Calculated properties

AgHfNbC (P2/m) by MACE-MPA-0 (machine-learned potential) (remark: without LO-TO splitting) → highest optical phonon frequency at Γ 508 1/cm
ScGaB₂O₆ (R3̄) by GGA-PBEsol (remark: without LO-TO splitting) → highest optical phonon frequency at Γ 1220 1/cm
ZnRhTe (F4̄3m) by GGA-PBEsol (remark: without LO-TO splitting) → highest optical phonon frequency at Γ 168 1/cm
tin(IV) fluoride (SnF₄) (C2/c), external pressure of 1 GPa by PET-OMat-S+D3(BJ) (machine-learned potential) (remark: without LO-TO splitting) → highest optical phonon frequency at Γ 508 1/cm